DFT results

| formula | space group | system | theory | remark | result |
|---|---|---|---|---|---|
| rhombohedral LaAlO₃ | - | Clᵢ migration, path: the lowest for long-range travel, charge +1 | HSE06 | rough, as the host's stress is far from linear; a rival form or path lies close; depends on the cell's size; not checked against measurements | lowest principal value of the saddle's elastic dipole less the ground state's orientation average (positive if it expands the crystal) -11.8 eV; middle principal value of the saddle's elastic dipole less the ground state's orientation average (positive if it expands the crystal) -7.0 eV; highest principal value of the saddle's elastic dipole less the ground state's orientation average (positive if it expands the crystal) 18.0 eV |
| dissociative (e,2e) reaction of gas-phase W(O)H₂ leading to neutral W(O)H and the H⁺ ion | - | - | B2GP-PLYP-D3(BJ)//ωB97X-D3(BJ) | not checked against measurements | thermochemical threshold energy at 0 K 16.87 eV |
| rock salt GaN with Zn on 12.5% of the cation sites and Mo on 4.17% of the cation sites | - | stress-free, one quasi-random Ga40Zn6Mo2N48 cell | PBEsol | the same calculation in r2SCAN+rVV10 missed its lab check | energy relative to the wurtzite phase 710.9 meV per formula unit |
| gaseous Mo(OMe)4 | - | - | PBE0-D3(BJ) | a ground state's spin is unsure | Mo-O distance (centre to ligand) 1.856 Å; intrinsic atomic orbital charge on the central Mo 1.28 e; Bader charge on the central Mo 2.12 e |
| Pca21-phase ZrO₂ doped with 6.25% Gd and 6.25% Ga (cation-site basis) and containing 3.12% compensating O vacancies (O-site basis) | - | zero external stress, random alloy modelled by one Zr₂₈Gd₂Ga₂O₆₂ SQS | PBEsol | not checked against measurements | mean optical permittivity 5.33 |
| Mo | Im3̄m | [100] tensile test at a constant confining pressure of 8 GPa, other stresses relaxed, stress and strain measured from the hydrostatically compressed state | PBEsol | not checked against measurements | ideal tensile strength (first peak of the true stress) 32.1 GPa; engineering tensile strain at the peak stress 12.5 % |
| gaseous RuH2(CO)⁺ | - | doublet, rearranged, cation of: carbonyldihydridoruthenium | PBE0-D3(BJ)//ωB97X-D3(BJ) | a ground state's spin is unsure | electronic energy of the quartet relative to the doublet 0.04 eV |
| gas-phase dissociative ionization e⁻ + Si(NMe2)(OMe)2 → Si(OMe)2⁺ + NMe2 + 2 e⁻ | - | - | CCSD(T)//ωB97X-D3(BJ) | not checked against measurements | thermochemical threshold energy at 0 K 10.56 eV |
| non-crystalline Si₃N₄ with 4.3 surface NH₂ and 4.3 surface NH per square nanometer | - | pyrrole adsorbed, A = 1.16 nm² per cell | transition-state theory on r²SCAN+rVV10 | not checked against measurements; one patch of a glass that a learned potential made; the slab has a lower form | Arrhenius activation energy of molecular desorption (250 °C) 0.69 eV; log10 of the prefactor of molecular desorption in s⁻¹ (250 °C) 16.2; log10 of the rate constant of molecular desorption in s⁻¹ (150 °C) 8.0; log10 of the rate constant of molecular desorption in s⁻¹ (250 °C) 9.6; log10 of the rate constant of molecular desorption in s⁻¹ (350 °C) 10.6; log10 of the rate constant of molecular desorption in s⁻¹ (450 °C) 11.3 |
| transition state of the gas-phase ligand exchange Ir(hfac)(CO)2 + AlH3 → IrH(CO)2 + AlH2(hfac) | - | singlet path, step 2 of 2; hfac: hexafluoroacetylacetonate | ωB97X-D3(BJ) | - | magnitude of the imaginary frequency 68 cm-1; Ir-Al distance (additional bond between the two reactants) 2.83 Å; Ir-Al Mayer bond order (additional bond between the two reactants) 0.26; total Hirshfeld charge on the first reactant's atoms 0.05 e |
| O vacancy in the near-interface region of SiO₂ on strained Si₀.₇₅Ge₀.₂₅(001) (matched to Si) | - | 0.9 Å into the Si0.75Ge0.25 from interface 1, total charge 0, reaction: Si-Si + H2O → Si-OH + H-Si | HSE06 | one path at one site in one model; not checked against measurements | energy of the initial state relative to the neutral site alone and H2O in the gas -0.01 eV; energy of the transition state relative to the neutral site alone and H2O in the gas 0.95 eV; energy of the final state relative to the neutral site alone and H2O in the gas -0.64 eV |
| B1 Ta2 | I4/mcm | r²SCAN geometry | LAK + Boltzmann transport with a constant mean free path | the same calculation in r2SCAN missed its lab check; the lattice has imaginary phonons at 295 K in one or more functionals; so anisotropic that a polycrystal's value can lie far from the mean | apparent carrier density from the size of the mean Hall coefficient at 295 K 16.6 ×10²² cm⁻³; Hall mobility at 295 K per nm of mean free path 0.305 cm²/(V s) |
| disordered RuO₂ layer on Ru(0001), with 3.8 OH per nm² (a model of ruthenium's native oxide) | - | HfCl4 adsorbed on a full inhibitor layer of aniline (bound by aniline + OH* → C6H6N* + H2O; 3.8 per nm²), less one molecule per cell,, A = 1.57 nm² per cell | optB88-vdW//r²SCAN+rVV10 | not checked against measurements; its electronic state is in doubt; one patch of a glass that a learned potential made | molecular adsorption energy (negative if bound) -1.53 eV |
| F-adsorbed Si(100) (θ = 16.9 F/nm², clean starting surface: p(2×2), buckled dimers) | - | surface area of 1.18 nm² per cell | r²SCAN+rVV10 | a rebuilt layer, which a real surface needn't reach; this method missed its lab check on level shifts | shift of the vacuum level from the unmodified surface (against the potential deep in the slab) 1.23 eV |
| amorphous SiO2 with 4.1 OH per nm² | - | trichloro(cyclopentadienyl)hafnium adsorbed on a full inhibitor layer of bis(dimethylamino)dimethylsilane (bound by SiMe2(NMe2)2 + H* → SiC4H12N* + C2H7N; 2.1 per nm²), 1.45 nm² cell | transition-state theory on HSE06-D3(BJ)//r²SCAN+rVV10 | not checked against measurements; one patch of a glass that a learned potential made; the slab has a lower form; with estimated vibrations | Arrhenius activation energy of molecular desorption (250 °C) 0.75 eV; log10 of the rate constant of molecular desorption in s⁻¹ (150 °C) 8.8; log10 of the rate constant of molecular desorption in s⁻¹ (250 °C) 10.5; log10 of the rate constant of molecular desorption in s⁻¹ (350 °C) 11.7 |
| In-Zn-O in the amorphous phase (In:Zn at. ratio 5:1) | - | In atom (bonded to 5 O; to 6 O without the defect; 2.85 Å from the defect) at an O vacancy holding one H (charge +1; as H on metal; the missing O was bonded to 4 In and 1 Zn; nearest metals Zn at 1.9 Å, In at 2.4 Å, In at 2.6 Å, In at 2.8 Å and In at 2.8 Å) | HSE06 on r²SCAN geometries | such values missed their lab check, which had only other elements; a learned potential made the glass | quadrupole coupling C_Q of ¹¹⁵In 227 MHz |
| gas-phase dissociation WCl5(NHMe)⁻ → WCl5 + NHMe⁻ | - | - | ωB97M-V//ωB97X-D3(BJ) | not checked against measurements; far from the other functionals | dissociation energy at 0 K 5.60 eV |
| bare CoSi2(111), ending in a Si-Co-Si trilayer | - | surface Si atom (bonded to 2 Co and Si, and to O of the adsorbate; 0.1 Å above the adsorbate-free surface's top heavy atom) beside adsorbed atomic O, coverage 0.91 per nm² | PBEsol ΔSCF on r²SCAN+rVV10 geometries | its lab check passed, but had no case like this; a bond of the surface opens | core-level Si 2p3/2 binding energy (from the Fermi level, calibrated to one measured line) 99.51 eV; core-level Si 2p3/2 binding-energy shift (relative to the substrate's own line) -0.07 eV |
| β-Ga2O3 | C2/m | interstitial C, net spin 0 μB at charge +2 and 1 μB at charge +1 | r2SCAN | one charge is never the lowest (negative U) | mass-weighted displacement ΔQ between the charge states (+2/+1) 2.43 amu^½ Å; largest displacement of an atom between the charge states (+2/+1) 0.21 Å |
| gas-phase dissociative ionization e⁻ + Al(vinyl)Cl2 → AlCl2 + C2H3⁺ + 2 e⁻ | - | - | PBE0-D3(BJ)//ωB97X-D3(BJ) | not checked against measurements | thermochemical threshold energy at 0 K 12.46 eV |
| gas-phase reaction SiH3(NHEt) → SiH4 + HN=CHMe | - | - | ωB97M(2)//PBE0-D3(BJ) | not checked against measurements | reaction enthalpy at 298 K 130.1 kJ/mol |
| polar orthorhombic (Pca21) ZrO₂ with Mg on 9.38% of the cation sites and compensating vacancies on 4.69% of the O sites | - | σ = 0, Zr₂₉Mg₃O₆₁ SQS (one configuration), homogeneous P reversal through Pbcm, O anions traversing the metal planes | r²SCAN+rVV10 | this method missed its lab check; a more distorted form of the stress-free polar phase is lower; real films switch at far lower fields | intrinsic coercive field from the path's steepest slope (forward) 16.2 MV/cm; intrinsic coercive field from the path's steepest slope (backward) 11.7 MV/cm |
| amorphous InGaZnO4 | - | Zn atom (bonded to 5 O; 3.44 Å from the defect) at interstitial H (charge +1; as a hydroxyl; nearest metals Ga at 2.3 Å, Ga at 2.4 Å, Zn at 2.6 Å, Zn at 2.6 Å and Ga at 2.9 Å) | LAK on r²SCAN geometries | such values missed their lab check; a learned potential made the glass | quadrupole coupling C_Q of ⁶⁷Zn -12.6 MHz |
| polar orthorhombic HfO₂ (space group Pca2_1) with 3.12% of the cations replaced by In and 3.12% by Ta | - | stress-free, one Hf₃₀InTaO₆₄ SQS, most favourable unconstrained ferroelectric reversal path identified in a cell of 32 f.u. | LDA | not checked against measurements | switching barrier 58.2 meV per formula unit |
| acetone adsorbed on TiN(111), with a full layer of O in the places of the next N, and H on one O in three | - | adsorbed without dissociation, 1.08/nm² | r²SCAN+rVV10 | an idealized termination | net Bader charge on the adsorbate 0.01 e; work function change on adsorption -0.29 eV |
| elementary step CH₃NCH₂* + * → CH₃NCH* + H* on NbSi₂(101̄2) with Si termination | - | - | harmonic transition-state theory on RPBE//rev-vdW-DF2 | - | log10 of the forward rate constant in s⁻¹ (200 °C) 6.3; log10 of the forward rate constant in s⁻¹ (300 °C) 7.5; log10 of the forward rate constant in s⁻¹ (400 °C) 8.4; log10 of the backward rate constant in s⁻¹ (300 °C, per site at unit coverages) 6.4; log10 of the reaction probability per collision from the gas (300 °C) -3.8 |
| NiAl | Pm-3m | Pt migration by the vacancy mechanism, on Ni's site, paired with a vacancy of Ni, rich limits set by the pure elements or spontaneous vacancies, ignoring other compounds | PBEsol on r²SCAN geometries | the same calculation in r2SCAN missed its lab check; diffusion in real samples may be far faster | activation energy of diffusion with equilibrium vacancies (Ni-rich) 3.95 eV; activation energy of diffusion with equilibrium vacancies (Al-rich) 2.83 eV |
| Ir/TiN/Ir via interface, fcc Ir(111) on both sides, with 7 atomic planes of N-terminated rock-salt TiN(111) | - | written from the bottom layer up, lattice-matched with 16:13:16 surface cells, strains up to 0.5%, close-packed rows misoriented by 14° at the lower interface and 14° at the upper, upper lead a twin of the lower | RPBE | the same calculation in r2SCAN missed its lab check; an idealized interface; a lower structure may exist | work of adhesion (between the lower Ir and the TiN) 1.11 J/m²; work of adhesion (between the TiN and the upper Ir) 1.15 J/m² |
| polar orthorhombic ZrO₂ (space group Pca2_1) with 6.25% of the cations replaced by La and 6.25% by Ta | - | (001) film, 0% biaxial strain, one Zr₂₈La₂Ta₂O₆₄ SQS | LDA | not checked against measurements | lattice constant a 5.230 Å; lattice constant b 5.052 Å; lattice constant c 5.065 Å |
| cyclic surface species [C(CH₂CH₃)CH₂CH₂CHCH] on the Al termination of RuAl(100) | - | - | r²SCAN+rVV10//rev-vdW-DF2 | the same calculation in rev-vdW-DF2 missed its lab check | formation energy (against CH4(g) and H2(g)) 6.15 eV |
| decomposition of surface-bound O₃ to surface-bound O₂ and O on Rh(111) already carrying 9.9 O adatoms per nm² | - | in-plane cell area 1.01 nm² | optB88-vdW//rev-vdW-DF2 | not checked against measurements; the layer rearranges into a higher form than its reference, and a lower one may exist; it may split as it lands; the search may have missed a lower arrangement of the layer | reaction energy (each species adsorbed separately) -1.32 eV |
| Cr_Te in free-standing monolayer 2H-MoTe₂ | - | - | HSE06 | a hybrid suits the metal reservoir poorly; not checked against measurements | formation energy when neutral (from bcc Cr and solid Te) 2.77 eV |